the aqueous equilibrium [Ce(C2O4)2(H2O)4]⁻ + C2O4²⁻ ⇌ [Ce(C2O4)3(H2O)2]³⁻ + 2 H2O, ligand, in any protonation state: oxalate; PBE0-D3(BJ)/SMD//B3LYP-D4 with 12 explicit outer waters (remark: the same calculation in ωB97M-V/SMD missed its lab check; the method's mean absolute error on like measurements is 3.3 log units); log stability constant (log₁₀ K) at 25 °C: 4.8
reaction [Sn(SO4)(H2O)3] + SO4²⁻ ⇌ [Sn(SO4)2]²⁻ + 3 H2O in aqueous solution, ligand, in any protonation state: sulfate; DLPNO-CCSD(T)/CBS//B3LYP-D4 plus ωB97M-V/SMD solvation with no outer waters (remark: the same calculation in ωB97M-V/SMD missed its lab check; the method's mean absolute error on like measurements is 9.5 log units); log stability constant (log₁₀ K) at 25 °C: 12.6